Calculated properties

RuCoNi2Si8 (P2/m), point defect Zn_Ni (site 2 of 2), 1-in-4 replacement by PBE => ΔE_sub 2.44 eV
molybdenum mononitride (P63/mmc), point defect Ti_Mo (site 1 of 2), 1-in-16 doping, with -0.8% equibiaxial strain parallel to (0001) by PBEsol => ΔE_sub -3.11 eV